GeAs₂ (C2/m); PBEsol+D3(BJ) (remark: doubtful: it includes the strain energy of another functional's geometry); mixing enthalpy (reference states: Ge and As, both in space group R3̄m) -29.10 meV per atom